Simulation summary

| Formula | Space group | Functional | V/N [Å^3/atom] |
|---|---|---|---|
| InScPI | P4mm, tetragonal | DFT (LDA) | 28.6 |